| Crystal | Case | Theory | Remark | Result |
|---|---|---|---|---|
| L12 Al3Zr(111) under a thin melt-quenched SiO2 layer | layer of 39 atoms per nm², mean of 2 samples, 116 Å² surface cell | LAK + Boltzmann transport | the same calculation in r2SCAN missed its lab check on pure metals; a learned potential made the layer; a wider cell would probably scatter more | fraction of drift momentum lost in surface scattering, 1 - p (0 if specular) 0.639; resistivity size-effect coefficient per surface, Δρ × t, thick-film limit 11.23 μΩ cm nm |
| amorphous Al2O3 film on amorphous InGaZnO4 | O atom (bonded to 1 Ga at 1.87 Å, 2 Zn at 2.04 to 2.17 Å and 1 In at 2.17 Å; 3.5 Å from the defect's centre; 4.1 Å into the amorphous InGaZnO4 from the interface) at interstitial H (charge +1; 4.7 Å into the amorphous InGaZnO4 from the interface) in a stack | PBEsol ΔSCF on HSE06 geometries | atoms' shifts narrowly missed their lab check; one small model of the interface; includes a wider rearrangement of the stack; not converged with the cell's size | O 1s BE shift vs. the same atom without the defect 0.37 eV; initial-state O 1s binding energy shift relative to the same atom in the defect-free structure 0.39 eV |
| aluminum antimonide | vacancy on the Sb sublattice, charge +3, no free-carrier scattering, 1e20 defects/cm³, 300 K, relaxation-time approximation | PBEsol (partly with r2SCAN force constants) + T-matrix and Boltzmann transport | the same calculation in r2SCAN missed its lab check on dopants that give free carriers; the defect's scattering is probably a little low; a lower structure may have been missed; this charge state may not be the stable one | phonon frequency at 50% thermal conductivity accumulation 0.80 THz; phonon MFP Λ at κ_cum/κ_L = 50% 360 nm |
| reaction Ru(acac)3* + O* → Ru(acac)2* + CH3C(O)2CHC(CH3)O* on Ru(0001) | acac: acetylacetonate | harmonic transition-state theory on RPBE//rev-vdW-DF2 | the saddle is only one stage's, and another may be higher; DFT didn't follow the whole path | log10 of the reverse rate coefficient in s⁻¹ per surface site at 300 °C, for unit coverages of the reacting species 4.4 |
| a-InGaZnO4 | O atom (bonded to 2 Ga and 2 Zn; 2.80 Å from the defect) at an O vacancy holding one H (charge +1; as H on metal; the missing O was bonded to 1 In, 1 Ga and 2 Zn; nearest metals Zn at 2.1 Å, Ga at 2.1 Å, In at 2.1 Å, Zn at 2.3 Å and Zn at 3.3 Å) | LAK on r2SCAN geometries | such values missed their lab check; a learned potential made the glass | nuclear quadrupole coupling constant C_Q of ¹⁷O -2.82 MHz |
| Mg/Ta co-substituted wurtzite AlN with cation-site fractions of 16.7% Mg and 8.33% Ta | stress-free, one quasi-random Al36Mg8Ta4N48 cell | LDA | the same calculation in r2SCAN+rVV10 missed its lab check | high-frequency dielectric constant perpendicular to the c axis 4.91; ε_∞,∥ 5.21 |
| gaseous Al(C2H5)2(CH3) | - | PBE0-D3(BJ) | - | shortest Al-C distance from centre to ligand 1.959 Å; longest Al-C bond length from the central atom to a ligand 1.965 Å; q_IAO(Al) of the central atom 1.15 e; atoms-in-molecules (AIM) charge of the central Al 2.28 e |
| amorphous indium gallium zinc oxide (In:Ga:Zn = 1:2:1 in atomic ratio) with interstitial chlorine | mean over sites, Fermi level at the conduction band minimum, against ½Cl2 | DD-PBE0 | a learned potential made the glass; not checked against measurements | formation energy at charge -1 -1.41 eV |
| methylated a-SiO2 representing SiOCH, with surface densities of 2.8 nm⁻² for Si-CH3 and 1.4 nm⁻² for OH | reaction C3H9Si* + H2 → C3H10Si + H* at a full inhibitor layer of hexamethyldisilazane (bound by SiMe3(NHSiMe3) + H* → SiC3H9* + SiC3H11N; 0.7 per nm²), 1.45 nm² cell | r2SCAN+rVV10 | one patch of a glass that a learned potential made; the slab may have a lower form | Si–H separation at the saddle point for the bond that forms 1.74 Å; H–O separation at the saddle point for the bond that forms 1.30 Å; interatomic H–H distance at the TS for a bond that breaks 0.92 Å; d_TS(Si–O) of the bond cleaved in the reaction 2.08 Å; lower bound on the magnitude of the imaginary vibrational frequency at the transition state 936 cm-1; ZPE correction to the transition-state energy, relative to the separated reactants 0.10 eV |
| amorphous In-Ga-Zn oxide (In:Ga:Zn = 5:1:3) | O atom (neighbours Ga at 1.87 Å (which has 5 O), In at 2.06 Å (5 O), In at 2.12 Å (5 O); 2.68 Å from the defect) at an O vacancy holding two H (charge 0; as two H on metals; the missing O was bonded to 3 In and 1 Zn; nearest metals In at 1.9 Å, In at 2.5 Å, In at 2.5 Å, Zn at 2.6 Å and In at 3.6 Å) | r2SCAN ΔSCF | not checked against measurements; a learned potential made the glass | O 1s binding energy relative to the average for oxygen in the defect-free film -0.93 eV |
| bare Mo(110) | Cl atom (in ClSi; bonded to Si; one of 2 alike) of reacted Si2Cl6 (split into 2 × ClSi (on Mo) and 4 × Cl (on Mo)), coverage 0.89 per nm² | PBEsol ΔSCF on r2SCAN+rVV10 geometries | not checked against measurements; other products may be lower | Cl 2p3/2 CLS vs. Si-bonded Cl in gas-phase Si2Cl6 (WF of the adsorbate-free surface added) -2.66 eV |
| bare (111)-oriented rhodium surface | C atom (bonded to 3 H and Si; C-Si 1.89 Å) of intact adsorbed SiMe4, coverage 1.01 per nm² | r2SCAN ΔSCF on r2SCAN+rVV10 geometries | not checked against measurements | core-level C 1s binding-energy shift (relative to C bonded to 3 H and Si in gaseous SiMe4, after adding the adsorbate-free surface's work function) -1.30 eV; initial-state part of the C 1s shift (relative to C bonded to 3 H and Si in gaseous SiMe4, after adding the adsorbate-free surface's work function) 1.39 eV; final-state (screening) part of the C 1s shift (relative to C bonded to 3 H and Si in gaseous SiMe4, after adding the adsorbate-free surface's work function) -2.69 eV |
| 4H-silicon carbide | V_C-V_C associate, 4H polytype, charge +1, spin 1/2, on the hexagonal site of C and the quasi-cubic site of C, about Cs symmetry, nucleus: C with 4 Si at 1.86 to 1.90 Å, 1.86 Å from the atom with the most spin, mean of 2 alike | HSE06 | - | isotropic ¹³C hyperfine coupling constant 26.0 MHz; dipolar ¹³C hyperfine coupling constant T (A∥ = a_iso + 2T) 5.47 MHz; integrated spin magnetization in the atom's Voronoi volume 0.055 electrons; N_s↑ − N_s↓ in the atom's PAW sphere 0.004 electrons; atomic p spin population ρ_p (PAW sphere) 0.028 electrons |
| CH3C(CH2)NCHC* on Si-terminated CoSi2(111) | - | rev-vdW-DF2 | - | shortest adsorbate-to-substrate C–Si bond distance 1.82 Å; shortest adsorbate-to-substrate C–Co bond distance 1.96 Å; shortest adsorbate-to-substrate N–Si bond distance 1.89 Å; shortest adsorbate-to-substrate H–Co bond distance 1.76 Å; length of the longest C-C bond within the adsorbed species 1.49 Å; longest C-N bond length in the adsorbate 1.43 Å |
| single gas-phase pair of neutral Cu and La atoms | lowest electronic state found, spin-unrestricted | scalar-relativistic r2SCAN | - | ⟨S^2⟩ at 0.7 Å separation 2.01; ⟨S^2⟩ at 0.8 Å separation 2.08; ⟨S^2⟩ at 0.9 Å separation 2.04; ⟨S^2⟩ at 1 Å separation 2.03; ⟨S^2⟩ at 1.1 Å separation 2.03; ⟨S^2⟩ at 1.2 Å separation 2.03 |
| (001) superlattice composed of the perovskites SrTiO3 and BaTiO3 | 3 and 1 cation planes in turn, stress-free, space group Pc, pseudocubic axes a ≤ b | LDA | the same calculation in PBEsol on the r2SCAN+rVV10 structure missed its lab check; its symmetry isn't settled | ε_∞,aa 6.31; bb component of the electronic dielectric tensor 6.31; ε_∞ along c 6.36 |